Computed values

| Crystal | Symmetry | System | Theory | Remark | Result | lab value |
|---|---|---|---|---|---|---|
| KH2SI | Pmma, orthorhombic | - | HSE06 hybrid DFT | - | calculated band gap 4.88 eV | - |
| AuAgI2 | P63/mmc, hexagonal | - | PET-OMAD-S (machine-learned potential) | without LO-TO splitting | maximum zone-center phonon frequency (no LO-TO splitting) 217 cm^-1 | - |
| Zn3AlRu6Ta2 | I4mm, tetragonal | - | r2SCAN meta-GGA | - | electronic DOS in a window of about ±0.4 eV centered on the Fermi energy 0.646 states/eV per atom; maximum phonon frequency at Γ (simulation cell) 316.5 cm^-1; ΔE_mix vs. P4/mmm TaRu3Al2 and P4/mmm TaRu3Zn2 6.933 meV/atom | - |
| Al3TaTi2 | Pmmm, orthorhombic | - | EAM (force field) | doubtful: it relaxed to a cell whose proportions differ from the given one's by over 8% | lowest ω_opt(Γ) (< 0 if imaginary) -62.84 cm^-1 | - |
| wurtzite CdSe | P63mc | - | r2SCAN meta-GGA | - | lattice parameter a 4.340 Å; unit cell dimension c 7.079 Å; density 5.505 g/cm^3; average distance from each atom to its closest neighbor 2.655 Å; mean nearest-neighbour (NN) distance of selenium for a coordination number of 4 2.657 Å | a = 4.298, c = 7.015 Å (wurtzite, 298 K), density 5.67 g/cm³ (hexagonal) |
| Sn2GaAlZn4Ba2 | Amm2, orthorhombic | - | DFT (PBEsol) | - | volume 23.1 Å3/atom | - |
| Co3MnB2 | Fmm2, orthorhombic | - | DFT (PBEsol) | - | total magnetic moment per atom 0.85 μB per atom | - |
| silver aluminate (AgAlO2) | P63/mmc, hexagonal | +2.25% shear strain between [11-20] and [0001] | r2SCAN meta-GGA | - | lowest ω_opt(Γ) (< 0 if imaginary) 48.79 cm^-1; mean phonon thermal conductivity κph at a temperature of 300 K 42.82 W m-1 K-1; in-plane (⊥ c) lattice thermal conductivity at 300 K 45.54 W m-1 K-1; lattice thermal conductivity κL along c at 300 K 37.37 W m-1 K-1; directionally averaged lattice thermal conductivity at 300 K without isotope scattering 43.39 W m-1 K-1 | - |